Calculated properties

| Formula | Case | Theory | Remark | Result |
|---|---|---|---|---|
| hydroxylated α-cristobalite SiO2(101) with 4.9 single silanols per nm² | reaction O-Hf(NEtMe)3* + HCOOH → O-Hf(NEtMe)2(O2CH)* + HNEtMe (co-reactant's ligand exchange; following O-H* + Hf(NEtMe)4 → O-Hf(NEtMe)3* + HNEtMe; the grafted Hf is bonded to one O and one OH of the surface), 1.63 nm² cell | transition-state theory on RPBE//r2SCAN+rVV10 | r2SCAN+rVV10 missed its lab check on barriers; a higher saddle may lie on the way; a lower path may exist; the saddle may be that of another motion | log10 r (r in s⁻¹ per free site), from the gas phase at 1 Torr and 100 °C -5.7; log10 r (r in s⁻¹ per free site), from the gas phase at 1 Torr and 200 °C -4.4; log10 r (r in s⁻¹ per free site), from the gas phase at 1 Torr and 300 °C -3.6; log10 r (r in s⁻¹ per free site), from the gas phase at 1 Torr and 400 °C -3.0 |
| (2×1) Si(100) with Cl on every dimer atom, one each | etch step (*Si)2(*SiCl)Si• + C2F6(g) → (*Si)2(*SiCl)SiF + CF3(CF2)(g) (the dangling bond taking F from C2F6), 1.18 nm² cell | transition-state theory on r2SCAN+rVV10 | this method missed its lab check on barriers; semilocal DFT tends to lower or remove radicals' barriers | log10 r (r in s⁻¹ per free site) from the gas phase at 1 Torr, 25 °C -10.7; log10 r (r in s⁻¹ per free site) from the gas phase at 1 Torr, 250 °C -5.1; log10 r (r in s⁻¹ per free site) from the gas phase at 1 Torr, 600 °C -1.8; log10 of the surface reaction rate constant in s⁻¹ at 25 °C, from the adsorbed state -3.1; log10 of the surface reaction rate constant in s⁻¹ at 250 °C, from the adsorbed state 3.8; log10 of the surface reaction rate constant in s⁻¹ at 600 °C, from the adsorbed state 7.6 |